Calculated properties

[r2SCAN] CoPd3 [R-3m], at 15 gigapascals: D(E) averaged from about 0.2 eV below to about 0.2 eV above E_F = 0.805 states/eV per atom, mean Fermi velocity ⟨v_F⟩ = 4.405 10⁵ m/s, spin polarization ratio near the Fermi energy = -57.23 %, maximum site-projected spin moment = 2.193 Bohr magnetons, element-resolved orbital moment for the most magnetic element = 0.107 Bohr magnetons [experimental value: CoPd3 (phase not stated) at ambient pressure: ordered moment = 2 μB (for Co, neutron diffraction)]
[HSE12s] MoNi7 [P-6m2]: D(E) averaged from about 0.2 eV below to about 0.2 eV above E_F = 0.589 states/eV per atom